[PBE0-D3(BJ)//ωB97X-D3(BJ)] vapor-phase oxidative addition (OA) step CuI + H₂O → CuH(OH)I (remark: the same calculation in ωB97M-V missed its lab check on transition metals' reaction enthalpies; a species has a lower, rearranged form; a species is a high-lying triplet, not what would really form): reaction enthalpy at 298 K = 225.6 kJ/mol